formula; symmetry; system; theory; remark; electron affinity [eV]
ZnCdMg2Se4(010) slab; Cm; 8.3 Å slab; DFT-PBEsol; -; 3.87
SnPb5S6(010) slab; C2/m; 12.5 Å slab; DFT (LDA); -; 3.67
AlInAsSb(11-20) slab; R3m; 10.8 Å slab; DFT-HSE06; -; 4.00
AlGaNP(11-20) slab; P3m1; 7.0 Å slab; DFT-PBEsol; -; 4.28
orthorhombic perovskite InYO3(001) slab; -; 5.5 Å slab; DFT-HSE06; -; 3.39
HgCd2O3(010) slab; Imm2; 16.2 Å slab; DFT (LDA); -; 5.90
Hg4MgSTe4(100) slab; Imm2; 9.1 Å slab; DFT-r2SCAN; -; 4.55
LiFeSn2O6; C2/c; (001) surface, 5.5 Å film; DFT-HSE06; not the ground state; 4.25
SnMgNa2Se4(100) slab; I-4; 17.2 Å slab; HISS; -; 3.89
CdSiP2; I-42d; (110) surface, 18.0 Å film; DFT-PBEsol; -; 4.43
CaAg2S2; P-3m1; (11-20) surface, 10.3 Å film; DFT-HSE06; -; 3.36
PbZnF6(11-20) slab; R-3; 13.1 Å slab; r2SCAN+rVV10; -; 7.01
Pd3V2S8; P-3m1; sheet, 2 layers; HSE06+D3; -; 5.02
Ga2SSe2(010) slab; Cm; 9.4 Å slab; DFT-r2SCAN; -; 3.72
InCdAgSe3(010) slab; Cm; 10.7 Å slab; vdW-DF3-opt2; -; 4.83
ScBN2(11-20) slab; P3m1; 9.1 Å slab; vdW-DF-cx; -; 1.07
NbS2Br2; -; ultrathin sheet; DFT-r2SCAN; -; 4.02
PaCs2F7(001) slab; C2/c; 13.9 Å slab; DFT-PBEsol; -; 3.54
Mg2SeI2; -; neutral point defect V_Se in a sheet, supercell size: 35 atoms; HSE12s; -; 3.25
Cd3HgSeTe3; Cm; (010) surface, 9.1 Å film; DFT-PBEsol; -; 4.17
ZnCdS2(110) slab; Pmn21; 13.7 Å slab; rev-vdW-DF2; -; 4.31
MgAg2SiTe4; I-42m; (100) surface, 6.3 Å film; DFT-HSE06; doubtful: the cells may differ in a second way, such as a distortion that only some of them made, so their differences needn't come from the stated change; 3.32
FeF2; -; film with its surfaces parallel to the (001) planes, ca. 10 Å thick, outermost fluorine exchanged for hydrogen; DFT-r2SCAN; doubtful: the result may owe much to the strain of another method's geometry; 4.04
Al2BaS4(100) slab; I422; 7.7 Å slab; HSEsol+SOC; -; 2.56
Al2BaTe4(100) slab; P4/nbm; 16.9 Å slab; DFT-r2SCAN; -; 3.56
TlCaTeI; -; point defect S_I in a sheet, 1-in-9 replacement; DFT (LDA); doubtful; 6.13
HgZn2Te3; I-4m2; (100) surface, 4.4 Å film; DFT-r2SCAN; -; 3.44
GaKPo2(101) slab; I4/mcm; 11.0 Å slab; TM; -; 3.37
CdSrBaAs2(100) slab; Cmc21; 9.0 Å slab; r2SCAN+D4; -; 2.79
Y2SSe2(010) slab; Immm; 11.2 Å slab; DFT (LDA); -; 4.53
SiAs; -; neutral point defect V_Si (site 2 of 3) in a sheet, supercell size: 36 atoms; HISS+SOC; -; 4.71
Ge2SnF8; -; neutral point defect Sn_Ge in a sheet, supercell size: 33 atoms; DFT-HSE06; doubtful; 2.73